r2SCAN gives ZnPaF₆ (space group Fm3̄m, no. 225) a ⟨q_Bader⟩(Zn) of 1.57 e, a ⟨q_Bader⟩(Pa) of 2.94 e and a ⟨q_Bader⟩(F) of -0.75 e.

r²SCAN+U gives CsVO(PO₄) (space group P2₁2₁2₁, no. 19) a ⟨q_Bader⟩(Cs) of 0.92 e, a ⟨q_Bader⟩(V) of 2.12 e, a ⟨q_Bader⟩(P) of 3.87 e and a ⟨q_Bader⟩(O) of -1.38 e.

r2SCAN gives FeAl2Se3S (space group P1) a ⟨q_Bader⟩(Fe) of 1.01 e, a ⟨q_Bader⟩(Al) of 2.25 e, a ⟨q_Bader⟩(Se) of -1.35 e and a ⟨q_Bader⟩(S) of -1.46 e.

r2SCAN gives MgNi₂Ga₅ (space group Immm, no. 71) a ⟨q_Bader⟩(Mg) of 1.57 e, a ⟨q_Bader⟩(Ni) of -0.92 e and a ⟨q_Bader⟩(Ga) of 0.05 e.

r²SCAN+rVV10 gives Cs₆Au₃ClF₂ (space group C2/m, no. 12) a ⟨q_Bader⟩(Cs) of 0.82 e, a ⟨q_Bader⟩(Au) of -0.76 e, a ⟨q_Bader⟩(Cl) of -0.84 e and a ⟨q_Bader⟩(F) of -0.89 e.

r²SCAN+rVV10 predicts that RuBrF₃ (space group Cmmm, no. 65) has a ⟨q_Bader⟩(Ru) of 1.82 e, a ⟨q_Bader⟩(Br) of -0.11 e and a ⟨q_Bader⟩(F) of -0.57 e.

r2SCAN predicts that Ag₂ScInO₄ (space group P3̄m1, no. 164) has a ⟨q_Bader⟩(Ag) of 0.51 e, a ⟨q_Bader⟩(Sc) of 2.10 e, a ⟨q_Bader⟩(In) of 1.95 e and a ⟨q_Bader⟩(O) of -1.27 e.

r2SCAN gives Mg₆PtIn (space group R3̄m, no. 166) a ⟨q_Bader⟩(Mg) of 1.39 e, a ⟨q_Bader⟩(Pt) of -5.02 e and a ⟨q_Bader⟩(In) of -3.33 e.

r²SCAN+rVV10 gives defect chalcopyrite ZnGa₂Te₄ (space group I4̄, no. 82) a ⟨q_Bader⟩(Zn) of 0.57 e, a ⟨q_Bader⟩(Ga) of 0.69 e and a ⟨q_Bader⟩(Te) of -0.48 e.

r²SCAN+rVV10 gives LaSnSb₂ (space group P4/nmm, no. 129) a ⟨q_Bader⟩(La) of 1.47 e, a ⟨q_Bader⟩(Sn) of 0.03 e and a ⟨q_Bader⟩(Sb) of -0.75 e.

r2SCAN predicts that tetragonal CaTiO3 (space group I4/mcm) has a ⟨q_Bader⟩(Ca) of 1.62 e, a ⟨q_Bader⟩(Ti) of 2.34 e and a ⟨q_Bader⟩(O) of -1.32 e.

r2SCAN gives CaLaPdSi₃ (space group Fmmm, no. 69) a ⟨q_Bader⟩(Ca) of 1.44 e, a ⟨q_Bader⟩(La) of 1.52 e, a ⟨q_Bader⟩(Pd) of -1.15 e and a ⟨q_Bader⟩(Si) of -0.60 e.

r²SCAN+U predicts that Li₆Mn₅O₁₀ (space group Cm, no. 8) has a ⟨q_Bader⟩(Li) of 0.89 e, a ⟨q_Bader⟩(Mn) of 1.71 e and a ⟨q_Bader⟩(O) of -1.39 e.

r2SCAN gives Fe₃Ni₁₃ (space group Amm2, no. 38) a ⟨q_Bader⟩(Fe) of 0.40 e and a ⟨q_Bader⟩(Ni) of -0.09 e.

r2SCAN predicts that La₃Ni₈Sn (space group R3m, no. 160) has a ⟨q_Bader⟩(La) of 1.17 e, a ⟨q_Bader⟩(Ni) of -0.44 e and a ⟨q_Bader⟩(Sn) of 0.04 e.

r²SCAN+rVV10 predicts that AuSbO₄ (space group Cmmm, no. 65) has a ⟨q_Bader⟩(Au) of 1.36 e, a ⟨q_Bader⟩(Sb) of 3.04 e and a ⟨q_Bader⟩(O) of -1.10 e.

r2SCAN predicts that BaCuAlGe₂ (space group I4̄m2, no. 119) has a ⟨q_Bader⟩(Ba) of 1.20 e, a ⟨q_Bader⟩(Cu) of -0.14 e, a ⟨q_Bader⟩(Al) of 1.54 e and a ⟨q_Bader⟩(Ge) of -1.30 e.

r²SCAN+U predicts that BaCu2Ge2O7 (space group Pnma) has a ⟨q_Bader⟩(Ba) of 1.69 e, a ⟨q_Bader⟩(Cu) of 1.19 e, a ⟨q_Bader⟩(Ge) of 2.44 e and a ⟨q_Bader⟩(O) of -1.28 e.

r²SCAN+rVV10 gives Na2CaCdSb2 (space group Pmc21) a ⟨q_Bader⟩(Na) of 0.81 e, a ⟨q_Bader⟩(Ca) of 1.41 e, a ⟨q_Bader⟩(Cd) of 0.10 e and a ⟨q_Bader⟩(Sb) of -1.56 e.

r2SCAN gives Ti₂GaAl₅ (space group Pbam, no. 55) a ⟨q_Bader⟩(Ti) of 0.91 e, a ⟨q_Bader⟩(Ga) of -1.21 e and a ⟨q_Bader⟩(Al) of -0.12 e.

r²SCAN+rVV10 predicts that C₃₀H₃₀N₂O₁₆Tm₂ (space group P1̄, no. 2) has a ⟨q_Bader⟩(N) of -1.31 e, a ⟨q_Bader⟩(H) of 0.15 e, a ⟨q_Bader⟩(Tm) of 2.31 e, a ⟨q_Bader⟩(C) of 0.46 e and a ⟨q_Bader⟩(O) of -1.28 e.

r²SCAN+rVV10 predicts that Na3YPu2Te6 (space group C2/m) has a ⟨q_Bader⟩(Na) of 0.85 e, a ⟨q_Bader⟩(Y) of 1.88 e, a ⟨q_Bader⟩(Pu) of 1.61 e and a ⟨q_Bader⟩(Te) of -1.28 e.

r²SCAN+rVV10 predicts that Cs₂AgBi (space group Cmcm, no. 63) has a ⟨q_Bader⟩(Cs) of 0.68 e, a ⟨q_Bader⟩(Ag) of -0.35 e and a ⟨q_Bader⟩(Bi) of -1.01 e.

r²SCAN+rVV10 gives K2InAs2 (space group C2/m) a ⟨q_Bader⟩(K) of 0.75 e, a ⟨q_Bader⟩(In) of 0.60 e and a ⟨q_Bader⟩(As) of -1.05 e.

r2SCAN gives La₂CoAgN (space group P4/mmm, no. 123) a ⟨q_Bader⟩(La) of 1.44 e, a ⟨q_Bader⟩(Co) of -0.04 e, a ⟨q_Bader⟩(Ag) of -1.23 e and a ⟨q_Bader⟩(N) of -1.60 e.

r2SCAN predicts that La₃Ni₂Sn₃ (space group Cmcm, no. 63) has a ⟨q_Bader⟩(La) of 1.38 e, a ⟨q_Bader⟩(Ni) of -0.75 e and a ⟨q_Bader⟩(Sn) of -0.89 e.

r2SCAN predicts that Ti₈C₃P₂N₃ (space group P3̄m1, no. 164) has a ⟨q_Bader⟩(Ti) of 1.72 e, a ⟨q_Bader⟩(C) of -1.86 e, a ⟨q_Bader⟩(P) of -1.31 e and a ⟨q_Bader⟩(N) of -1.84 e.

r2SCAN gives CuMn₄AlSe₈ (space group F4̄3m, no. 216) a ⟨q_Bader⟩(Cu) of 0.49 e, a ⟨q_Bader⟩(Mn) of 1.20 e, a ⟨q_Bader⟩(Al) of 2.20 e and a ⟨q_Bader⟩(Se) of -0.94 e.

r²SCAN+rVV10 predicts that Ba₈IrAu₂ (space group C2/m, no. 12) has a ⟨q_Bader⟩(Ba) of 0.64 e, a ⟨q_Bader⟩(Ir) of -2.05 e and a ⟨q_Bader⟩(Au) of -1.54 e.

r2SCAN gives Na3MoO4(IO3) (space group P-1) a ⟨q_Bader⟩(Na) of 0.89 e, a ⟨q_Bader⟩(Mo) of 2.70 e, a ⟨q_Bader⟩(I) of 2.66 e and a ⟨q_Bader⟩(O) of -1.15 e.

r2SCAN predicts that HfGeTe (space group P4/nmm, no. 129) has a ⟨q_Bader⟩(Hf) of 1.67 e, a ⟨q_Bader⟩(Ge) of -0.68 e and a ⟨q_Bader⟩(Te) of -0.98 e.

r²SCAN+rVV10 predicts that NbPtTe5 (space group Cmcm) has a ⟨q_Bader⟩(Pt) of -0.47 e, a ⟨q_Bader⟩(Nb) of 1.29 e and a ⟨q_Bader⟩(Te) of -0.16 e.